{"compound": "GaAl7N8", "space_group": "Cm, #8", "system": "lanthanum atom occupying a gallium lattice site (LaGa), an ordered alloy", "method": "r2SCAN with HSE06 band edges + a polaron self-interaction correction", "remark": "such peaks were too low in GaN", "emission peak if radiative (electron capture at charge +1) [eV]": 3.65}
{"compound": "indium gallium zinc oxide", "space_group": "R3m, #160", "system": "lithium atom occupying a zinc lattice site (LiZn)", "method": "r2SCAN with HSE06 band edges + a polaron self-interaction correction", "remark": "such peaks were too low in GaN; this method missed its lab check on levels", "emission peak if radiative (electron capture at charge 0) [eV]": 1.36}
{"compound": "baddeleyite-type hafnium oxide", "system": "potassium atom occupying a hafnium lattice site (KHf)", "method": "r2SCAN with HSE06 band edges + a polaron self-interaction correction", "remark": "such peaks were too low in GaN", "emission peak if radiative (electron capture at charge -2) [eV]": 2.50}
{"compound": "α-silicon nitride", "system": "iron atom occupying a silicon lattice site (FeSi), on the 6c site with 4 N neighbours at a mean 1.74 Å", "method": "r2SCAN with HSE06 band edges", "remark": "such peaks were too low in GaN; this method missed its lab check on levels", "emission peak if radiative (hole capture at charge -2) [eV]": 3.74}
{"compound": "zirconia", "space_group": "Pca2_1, #29", "system": "rhenium atom occupying a zirconium lattice site (ReZr)", "method": "r2SCAN with HSE06 band edges", "remark": "such peaks were too low in GaN", "emission peak if radiative (hole capture at charge 0) [eV]": 1.94}
{"compound": "B-tantalum pentoxide", "space_group": "C2/c, #15", "system": "palladium in an interstitial position (Pd(i))", "method": "r2SCAN with HSE06 band edges", "remark": "a lower state may be missing; such peaks were too low in GaN", "emission peak if radiative (electron capture at charge +3) [eV]": 1.49}
{"compound": "3C-SiC", "space_group": "F-43m", "system": "Ni on Si's site", "method": "r2SCAN with HSE06 band edges", "remark": "such peaks were too low in GaN; this method missed its lab check on levels", "emission peak if radiative (electron capture at charge +1) [eV]": 1.06}
{"compound": "BN", "space_group": "F-43m", "system": "Cu on B's site", "method": "r2SCAN with HSE06 band edges", "remark": "such peaks were too low in GaN; this method missed its lab check on levels", "emission peak if radiative (electron capture at charge 0) [eV]": 3.03}
{"compound": "ZnTe", "space_group": "F-43m", "system": "Re on Zn's site", "method": "r2SCAN+rVV10 with HSE06 band edges", "remark": "such peaks were too low in GaN", "emission peak if radiative (electron capture at charge +1) [eV]": 0.93}
{"compound": "β-gallium oxide", "system": "gold in an interstitial position (Au(i))", "method": "r2SCAN with HSE06 band edges", "remark": "a lower state may be missing; an unsure finite-size correction; such peaks were too low in GaN", "emission peak if radiative (electron capture at charge +3) [eV]": 1.11}
{"compound": "tantalum(V) nitride", "space_group": "Cmcm, #63", "system": "copper in an interstitial position (Cu(i))", "method": "r2SCAN with HSE06 band edges", "remark": "a lower state may be missing; such peaks were too low in GaN", "emission peak if radiative (electron capture at charge +2) [eV]": 1.24}